First-principles data

Formula & Space group & Case & Theory & Remark & Result \\
\hline
Si(OEt)4 adsorbed on hydroxylated bixbyite In2O3(111), with 3.4 bridging OH per nm² & - & coverage 0.56 per nm², intact & rev-vdW-DF2//r2SCAN+rVV10 & not checked against measurements & adsorption energy E$_{ads}$ (negative = exothermic) -1.40 eV \\
4H-SiC & P63mc & B on C's site next to Be on Si's site, 4H polytype, charge 0, spin 1/2, on the hexagonal site of Si and the quasi-cubic site of C, about Cs symmetry, nucleus: C with 4 Si at 1.87 to 1.90 Å, 3.12 Å from the atom with the most spin, mean of 2 alike & hybrid DFT (HSE06) & this charge is never the stable one; probably depends on the cell's size & carbon-13 contact hyperfine coupling 3.32 MHz; b(¹³C) (where A∥ = a + 2b) 4.62 MHz; local spin population from Voronoi analysis 0.040 electrons; site-projected net spin of s character (PAW sphere) 0.001 electrons; PAW-sphere p spin population of the atom 0.025 electrons \\
Si vacancy near the interface of an Al$_{2}$O$_{3}$ layer on 4H-SiC(0001) & - & 0.8 Å into the 4H-SiC from interface 1, the Si face, (0001), of 4H-SiC against Al2O3, at a site bonded to 3 C + 1 O & DFT (r2SCAN) & one site in one model; a metastable level in HSE06; includes a wider rearrangement of the stack; a broken-symmetry spin state; the same calculation in HSE06 missed its lab check & -1/-2 trap level above the valence band edge of 4H-SiC 1.40 eV \\
2H-moly disulfide & - & Ce-on-Mo substitution & hybrid DFT (HSE06) & less sure for a partly filled d or f shell; not checked against measurements & double acceptor level (-1/-2) below E$_{c}$ 0.64 eV \\
ZrC & Fm-3m & in shear on (001) along [110], other stresses relaxed & DFT (r2SCAN) & - & strain energy at 1.4% shear strain 1.3 meV per atom; strain energy at 3.5% shear strain 8.2 meV per atom; strain energy at 7% shear strain 32.8 meV per atom; strain energy at 10.5% shear strain 73.2 meV per atom; strain energy at 14% shear strain 128.1 meV per atom; strain energy at 17.5% shear strain 195.9 meV per atom \\
alpha-aluminum(III) oxide & R$\bar{3}$c, #167 & defect pair of a Zn-on-Al substitution and an O vacancy, charge +2, spin 1/2, about C1 symmetry, nucleus: Al with 6 O at 1.84 to 2.00 Å, 1.87 Å from the atom with the most spin & r2SCAN on HSE06 geometries & the isotropic part lacks core polarization & isotropic hyperfine parameter a for ²⁷Al -9.75 MHz; ²⁷Al anisotropic hyperfine constant b (A∥ = a + 2b) -0.39 MHz \\
gaseous AsF2Br & - & name: bromodifluoroarsine & G0W0@ωB97X-D3(BJ)//ωB97X-D3(BJ) & - & IE of occupied level 7, numbered from the top with degenerate levels merged 16.6 eV; IE of occupied level 8, numbered from the top with degenerate levels merged 17.4 eV \\
Si(111), with one H on each top Si atom, then modified (added HCl: 3.5 per nm²) & - & recoil ejection of SiH3 from the surface, kick along the outward normal to the group SiH3 as a whole, which has 1 Si-Si bond to the surface and whose Si lies 0.89 Å below the highest atom, 1.15 nm² cell at 0 K, one trajectory after a recoil of 3.985 eV & r2SCAN molecular dynamics & - & Δz of SiH$_{3}$ at 10.48 fs 0.50 Å; Δz of SiH$_{3}$ at 23.16 fs 1.02 Å; Δz of SiH$_{3}$ at 38.56 fs 1.52 Å; Δz of SiH$_{3}$ at 60.56 fs 2.03 Å; Δz of SiH$_{3}$ at 91.36 fs 2.51 Å \\
the reaction Ti(CH3)2Cp2* → Ti(cyclo[CCHCHCHCH])(CH3)2(Cp)* + H* on Si-terminated C54-TiSi2(111) precovered with 8.8 Si per nm² & - & 1.82 nm² cell & harmonic transition-state theory on optB88-vdW//rev-vdW-DF2 & the same calculation in rev-vdW-DF2 missed its lab check on clean surfaces' barriers; a pose with a barely broken bond is lower; an adsorbed state may be short-lived; the search may have missed a lower arrangement of the layer; may be too fast, as any rise to the separated fragments isn't counted & log10 of the rate constant of the forward reaction in s⁻¹ at 200 °C 3.2; log10 of the rate constant of the forward reaction in s⁻¹ at 300 °C 4.7; log10 of the rate constant of the forward reaction in s⁻¹ at 400 °C 5.8 \\
hydroxylated monoclinic ZrO$_{2}$ ($\bar{1}$11) facet with 4.5 μ-OH groups per nm² & - & surface Zr atom (bonded to 7 O, and to O of the adsorbate; 1.2 Å below the adsorbate-free surface's top heavy atom) beside intact adsorbed tricarbonyl(1,3-cyclohexadiene)ruthenium, coverage 0.75 per nm² & r2SCAN on r2SCAN+rVV10 geometries & - & Zr Bader charge (ground state) 2.69 e; final-state partial charge on Zr from Bader analysis, including the charge of the core hole 2.72 e \\
GeO$_{2}$ in non-crystalline form & - & reaction Ge-O + CH3OH → Ge-OCH3 + H-O of one molecule with one Ge-O bond, at one 1.77 Å bond picked for a low transition state, with the attacked Ge bonded to 4 O, and the leaving O to 2 Ge at an angle of 124° to the bond & rev-vdW-DF2 on r2SCAN+rVV10 geometries & the same calculation in r2SCAN+rVV10 missed its lab check on reaction energies; a learned potential made the glass & Δ$_{r}$E relative to the infinitely separated molecule and glass, negative if exoergic -0.60 eV \\
α-cristobalite SiO2(101) with 4.9 single silanols per nm² & - & surface O atom (bonded to H and Si, and to V of the adsorbate; level with the adsorbate-free surface's top heavy atom) beside the adsorbed product of the step O-VO(OiPr)2* + H → O-VO(OiPr)(OCMe2)* + H2 (earlier: VO(OiPr)3 binds at O-H and loses OiPr as iPrOH), coverage 0.61 per nm² & PBEsol ΔSCF on r2SCAN+rVV10 geometries & its lab check passed, but had no case like this; the product may have lower forms & O 1s core-level binding energy (CLBE, from the surface's pre-adsorption vacuum level, aligned to one measured peak) 539.00 eV; ΔBE(O 1s) vs. the substrate peak 1.06 eV \\
monoclinic hafnium(IV) oxide & P2$_{1}$/c, #14 & defect pair of a Nb-on-Hf substitution and a Sr-on-Hf substitution, charge 0, spin 1/2, about C1 symmetry, nucleus: O with 1 O at 2.08 Å and 4 Hf at 2.19 to 2.46 Å, 2.08 Å from the atom with the most spin & hybrid DFT (HSE06) & this charge is never the stable one & principal component of A(¹⁷O) with the smallest absolute value -10.4 MHz; intermediate-magnitude principal value of the ¹⁷O hyperfine tensor -11.5 MHz; largest-magnitude principal value of the ¹⁷O hyperfine tensor -220 MHz; core-polarization contribution to the ¹⁷O isotropic hyperfine coupling constant 59.6 MHz \\
interstitial H near the interface of Al2O3 on Si(001) & - & 3.7 Å into the Si from interface 1, the upper (001) face of Si against Al2O3, bonded to 2 Si at charge +1, bonded to 1 Si at charge -1, Fermi level at the VBM of Si, against H2 molecules & DFT (r2SCAN) & one site in one model; its depth differs with its charge; not checked against measurements & E$_{form}$(q = +1) 0.91 eV \\
a-Ga-Zn-O (cation ratio Ga:Zn = 2:1) & - & Ga atom (neighbours O at 1.82, 1.85, 1.86 and 1.86 Å; nearest metal Ga at 2.94 Å; 3.04 Å from the defect) at interstitial H (charge +1; as a hydroxyl; nearest metals Zn at 2.4 Å, Zn at 2.5 Å, Ga at 2.6 Å, Zn at 2.7 Å and Ga at 3.0 Å) & DFT (r2SCAN) & not checked against measurements; a learned potential made the glass; includes a lasting rearrangement of the glass; without the cell's charged background, about 0.2 eV higher per unit of positive charge; with the core hole its sign may differ & initial-state ΔBE(Ga 1s) vs. the Ga mean in the defect-free film -0.21 eV; ΔE$_{B}$(Ga 1s, initial state) with respect to the same site in the defect-free cell -0.28 eV \\
single Zn dopant replacing a host atom 0.3 Å under the Ru(10$\bar{1}$1) surface & - & - & rev-vdW-DF2 & - & vertical offset of Zn above the highest atoms of the clean substrate -0.04 Å; distance of Zn from the ideal lattice position 0.26 Å; distance between Zn and the closest Ru atom 2.64 Å; net Bader charge of Zn 0.21 e; max. host atom displacement 0.08 Å \\